| crystal | method | calculated least direct gap [eV] | experiment |
|---|---|---|---|
| chalcopyrite AlCuS₂ | HSE06 hybrid DFT | 3.14 | band gap 3.6 eV (direct) |